DFT results

| formula | case | functional | remark | quadrupole coupling C_Q of ⁷¹Ga [MHz] | field-gradient asymmetry η |
|---|---|---|---|---|---|
| amorphous InGaZnO4 of low density (5.24 g/cm³) | Ga atom (neighbours O at 1.81, 1.83 and 1.83 Å; H at 1.64 Å; nearest metal Zn at 2.68 Å; 1.64 Å from the defect) at an O vacancy holding one H (charge +1; as H on metal; the missing O was bonded to 2 Ga and 1 Zn; nearest metals Ga at 1.8 Å, Ga at 1.9 Å, Zn at 2.6 Å, Zn at 3.0 Å and Zn at 3.2 Å) | HSE06 on r²SCAN geometries | such values missed their lab check; a learned potential made the glass; the sign means little, as η is near 1 | -5.2 | 0.84 |